PBE+D2 predicts that GaAlN$_{2}$ (Cm, monoclinic) (Cm atomic arrangement with 56% mixed pairs) (remark: doubtful: it includes the strain energy of another functional's geometry) has an energy of formation of -1.1 eV per atom.
DFT-PBE gives W$_{2}$GeSiO$_{8}$ (C2/m, monoclinic) an energy of formation of -1.9 eV per atom.